Computed values

Task: estimate the DFT-LDA result for Au4Pt5 (110) in No. 139 (film 12.0 angstroms in thickness) (remark: doubtful: it includes the strain energy of another functional's geometry).
Answer: specific surface energy 2.09 J/m2

Q: What does WC give for the (110) surface of HgZnSSe in P2221 (8.1 Å film) (remark: doubtful: it includes the strain energy of another functional's geometry)?
A: The specific surface energy is 0.26 J/m2.

Q: What does PBEsol+SOC give for the (100) surface of BaMn2Ge2 in I4/mmm (4.0 Å film)?
A: The specific surface energy is 1.24 J/m2.

Task: estimate the DFT-LDA result for the (001) surface of CsAuSe2S in C2/c (14.1 Å film) (remark: doubtful: it includes the strain energy of another functional's geometry).
Answer: specific surface energy 0.16 J/m2

Q: What does SG4 give for S3SnZr (010) in No. 62 (film 5.5 angstroms in thickness) (remark: doubtful: it includes the strain energy of another functional's geometry)?
A: The specific surface energy is 0.54 J/m2.

Q: What does MS-PBEl give for the (001) surface of Sc3SiSe2 in Immm (11.5 Å film) (remark: doubtful: it includes the strain energy of another functional's geometry)?
A: The specific surface energy is 0.71 J/m2.

Q: What does rMS-RPBEl give for Al2BIr6 (111) in No. 225 (film 9.1 angstroms in thickness) (remark: doubtful: it includes the strain energy of another functional's geometry)?
A: The specific surface energy is 2.45 J/m2.

Task: estimate the r2SCAN meta-GGA result for Hf3In2PdPt2Zn (010) in No. 38 (film 19.3 angstroms in thickness).
Answer: specific surface energy 1.79 J/m2

Task: estimate the r²SCAN+D3(BJ)-ATM result for the (110) surface of Sr2Sn3O8 in C2/m (11.1 Å film) (remark: doubtful: it includes the strain energy of another functional's geometry).
Answer: specific surface energy 1.20 J/m2

Task: estimate the r2SCAN meta-GGA result for Ag2AuPt (11-20) in No. 187 (film 7.0 angstroms in thickness).
Answer: specific surface energy 1.27 J/m2

Q: What does HSE06 hybrid DFT give for uranium dodecaboride (001) in No. 225 (film 11.1 angstroms in thickness) (remark: doubtful: it includes the strain energy of another functional's geometry)?
A: The specific surface energy is 4.22 J/m2.

Q: What does r2SCAN meta-GGA give for AlAsInSb (11-20) in No. 156 (film 8.6 angstroms in thickness)?
A: The specific surface energy is 0.53 J/m2.

Task: estimate the PET-OMat-S (machine-learned potential) result for the (100) surface of MnZn2N3 in Cmc21 (9.4 Å film) (remark: not the ground state).
Answer: specific surface energy 0.99 J/m2

Q: What does DFT (PBEsol) give for the (001) surface of LaPdSn2 in Cmcm (6.9 Å film)?
A: The specific surface energy is 0.97 J/m2.

Q: What does TM give for Al2Au5Zn2 (001) in No. 12 (film 10.4 angstroms in thickness) (remark: doubtful: it includes the strain energy of another functional's geometry)?
A: The specific surface energy is 1.03 J/m2.

Q: What does DFT (PBEsol) give for Co4Cu2Ni (11-20) in No. 166 (film 3.7 angstroms in thickness)?
A: The specific surface energy is 2.61 J/m2.

Task: estimate the r2SCAN meta-GGA result for AgGaSc (10-10) in No. 189 (film 19.2 angstroms in thickness).
Answer: specific surface energy 1.44 J/m2

Q: What does PET-OMat-S (machine-learned potential) give for the (11-20) surface of PtNiO2 in R-3m (8.5 Å film) (remark: not the ground state)?
A: The specific surface energy is 1.09 J/m2.

Task: estimate the DFT (PBEsol) result for the (0001) surface of Mg4Cu2Zn in R-3m (7.0 Å film).
Answer: specific surface energy 0.88 J/m2

Task: estimate the r2SCAN meta-GGA result for NbNi2 (10-10) in No. 194 (film 8.2 angstroms in thickness).
Answer: specific surface energy 2.52 J/m2

Q: What does HSE06 hybrid DFT give for Al3FeMn2 (110) in No. 123 (film 4.0 angstroms in thickness) (remark: doubtful: it includes the strain energy of another functional's geometry)?
A: The specific surface energy is 1.05 J/m2.

Task: estimate the PET-OMAD-S (machine-learned potential) result for Rh2SnY (10-10) in No. 194 (film 7.7 angstroms in thickness).
Answer: specific surface energy 1.71 J/m2

Task: estimate the DFT (PBEsol) result for Ge4NbTa (100) in No. 12 (film 8.5 angstroms in thickness).
Answer: specific surface energy 1.49 J/m2

Q: What does HSE03+SOC give for CaSi4Sr (100) in No. 119 (film 4.3 angstroms in thickness) (remark: doubtful: it includes the strain energy of another functional's geometry)?
A: The specific surface energy is 0.87 J/m2.

Task: estimate the HISS result for Au2ScSi (110) in No. 63 (film 11.1 angstroms in thickness) (remark: doubtful: it includes the strain energy of another functional's geometry).
Answer: specific surface energy 1.58 J/m2

Q: What does r2SCAN meta-GGA give for the (100) surface of RbTl2F7 in Cmmm (10.3 Å film)?
A: The specific surface energy is 0.34 J/m2.

Q: What does GAM give for CuNiPtTa (100) in No. 119 (film 5.7 angstroms in thickness) (remark: doubtful: it includes the strain energy of another functional's geometry)?
A: The specific surface energy is 2.44 J/m2.

Q: What does r2SCAN meta-GGA give for the (100) surface of Cu3Sn in I4/mmm (3.8 Å film)?
A: The specific surface energy is 1.06 J/m2.

Task: estimate the HISS result for Ag8Al (100) in No. 139 (film 4.3 angstroms in thickness) (remark: doubtful: it includes the strain energy of another functional's geometry).
Answer: specific surface energy 0.97 J/m2

Q: What does r²SCAN+SOC give for the (110) surface of Nb2CN in Cmc21 (8.2 Å film) (remark: doubtful: it includes the strain energy of another functional's geometry)?
A: The specific surface energy is 2.66 J/m2.

Task: estimate the HSE06 hybrid DFT result for the (100) surface of Ti2RuB2 in P4/mbm (5.8 Å film) (remark: doubtful: it includes the strain energy of another functional's geometry).
Answer: specific surface energy 3.91 J/m2

Task: estimate the MACE-MPA-0 (machine-learned potential) result for BiKO2 (100) in No. 15 (film 15.9 angstroms in thickness).
Answer: specific surface energy 0.46 J/m2